Calculated properties

| Crystal | Case | Theory | Remark | Result |
|---|---|---|---|---|
| low-density non-crystalline InGaZnO4 (mass density 4.75 g/cm³) | Zn atom (bonded to 4 O; 3.89 Å from the defect) at interstitial H (charge +1; as a hydroxyl; nearest metals Zn at 2.4 Å, Ga at 2.5 Å, Ga at 2.6 Å, In at 2.8 Å and In at 3.0 Å) | r2SCAN | not checked against measurements; a learned potential made the glass; includes a lasting rearrangement of the glass; without the cell's charged background, about 0.2 eV higher per unit of positive charge; with the core hole its sign may differ | initial-state Zn 1s binding-energy shift (relative to its element's mean in the defect-free film) 0.38 eV; initial-state Zn 1s binding-energy shift (relative to the same atom without the defect) 0.26 eV |
| 2-atom Sn cluster on α-cristobalite SiO2(101) at 4.9 F nm⁻² | minimum-energy configuration found, non-reacted with the surface | HSE06+D3(BJ)//r2SCAN+rVV10 | the same calculation in r2SCAN+rVV10 missed its lab check; the flat form isn't level | binding energy per atom against isolated adatoms (positive if bound) 1.10 eV; energy to detach one atom as an isolated adatom 2.21 eV; binding energy per atom against free atoms (positive if bound) 1.46 eV |